First-principles data

RuNi4Al5(100) surface [C2/m], 11.8 Å slab by r²SCAN -> average nearest-neighbor distance 2.426 angstrom, slab thickness d between the centres of the outermost atoms 10.56 angstrom, shortest nearest-neighbor distance 2.333 angstrom
Ag7Cu2(001) surface [P-1], 12.0 Å slab by LDA -> workfunction 4.54 eV
Zr3HfTi2Pd6 [Cmmm] by r²SCAN -> cell volume per atom 17.5 A^3/atom
YZr2Ga(110) surface [Cmcm], 8.3 Å slab by HSE -> computed band gap E_g 0.00 eV